crystal, case, method, remark, result
"AlN in the flat-layer P6_3/mmc-type hexagonal structure (planarity imposed), with Ca on 8.33% and Zr on 8.33% of cation sites", "film constrained in plane to the (0001) net of the wurtzite phase, equibiaxial strain -2%, alloy modeled by one Al₄₀Ca₄Zr₄N₄₈ SQS", r²SCAN+rVV10, -, effective CN of Al 3.3; mean interatomic distance from Al to its bonded neighbors 1.797 Å; effective CN of Ca 4.2; mean interatomic distance from Ca to its bonded neighbors 2.149 Å; effective CN of Zr 4.0; mean interatomic distance from Zr to its bonded neighbors 2.020 Å
"Al-doped, O-deficient tetragonal ZrO₂ (P42/nmc) with Al on 12.5% of cation sites and compensating vacancies on 3.12% of O sites", "in-plane lattice fixed to the polar phase's (111) plane at 0% biaxial strain, most stable orientation of this phase, one Zr₂₈Al₄O₆₂ special quasirandom structure", r²SCAN+rVV10, "the tetragonal cell is distorted, and is tetragonal only on average", effective CN of Al 4.3; mean interatomic distance from Al to its bonded neighbors 1.828 Å; effective CN of Zr 6.5; mean interatomic distance from Zr to its bonded neighbors 2.145 Å; effective CN of O 3.1; mean interatomic distance from O to its bonded neighbors 2.088 Å